Compound	Symmetry	System	Theory	Shortest La–Si bond length, q = +1 [Å]	off-centre displacement of the La atom at charge +1 [Å]	Shortest La–Si bond length, q = 0 [Å]	off-centre displacement of the La atom at charge 0 [Å]	Shortest La–Si bond length, q = -1 [Å]	off-centre displacement of the La atom at charge -1 [Å]
GeSi$_3$	P-4m2	La atom occupying a Ge lattice site ($\mathrm{La_{Ge}}$), chemically ordered alloy	DD-RSH-CAM	2.85	1.09	2.95	1.02	2.82	1.07
zinc-blende GeSi	-	La atom occupying a Ge lattice site ($\mathrm{La_{Ge}}$)	HSE06	2.78	1.23	2.79	1.20	2.79	1.18